Q: What does r2SCAN on HSE06 geometries give for N on O's site next to Nb on Hf's site in monoclinic HfO2 (space group P21/c) (charge -1, spin 1/2, on the O site with 4 Hf at a mean 2.20 Å, about C1 symmetry, nucleus: O with 3 Hf at 2.13 to 2.25 Å and 1 Nb at 2.17 Å, 2.17 Å from the atom with the most spin)?
A: The spin-up minus spin-down electron count in the atom's Voronoi cell is 0.022 electrons.

Q: What does r2SCAN on HSE06 geometries give for Ag on Si's site in 4H-SiC (space group P63mc) (4H polytype, charge 0, spin 3/2, on the hexagonal site of Si, about C3v symmetry, nucleus: Ag with 4 C at 2.14 to 2.15 Å, part of the defect and with the most spin)?
A: The spin-up minus spin-down electron count in the atom's Voronoi cell is 0.463 electrons.